{"formula": "m-HfO2", "case": "complex formed by copper in an interstitial position and substitutional barium on the hafnium site (Cu(i)–Ba(Hf)), 0 charge state, S = 1/2, symmetry close to C1", "xc": "HSE06", "net unpaired spin on all barium atoms combined [electrons]": 0.00, "net unpaired spin on all copper atoms combined [electrons]": 0.63, "net unpaired spin on all hafnium atoms combined [electrons]": -0.01, "net unpaired spin on all oxygen atoms combined [electrons]": 0.38}
{"formula": "near-interfacial H_i defect in the a-HfO2/single-layer WSe2 heterostructure", "case": "0.4 Å into monolayer WSe2 from interface 2, bonded to 1 O in charge state +1 and to 2 Hf in charge state -1", "xc": "TASK", "remark": "one site in one model; shallow levels aren't counted", "stable charge state across the band gap of monolayer WSe2 [e]": 1}
{"formula": "gas-phase dissociative ionization e⁻ + Nb(NtBu)(OH) → Nb(NtBu)⁺ + OH + 2 e⁻", "xc": "CCSD(T)//ωB97X-D3(BJ)", "remark": "not checked against measurements; a ground state's spin is unsure", "thermochemical onset at 0 K [eV]": 11.36}
{"formula": "Si", "sg": "Fd-3m", "case": "Li interstitial at the (111) CTB, charge state +1", "xc": "r2SCAN (VASP)", "Bader charge of Li at the lowest-energy site in the fault [e]": 0.9, "closest lithium–silicon contact at the energetically preferred site inside the fault [Å]": 2.574, "net atomic charge of Li from Bader analysis, far from the fault [e]": 0.8, "minimum Li–Si distance far from the fault plane [Å]": 2.431}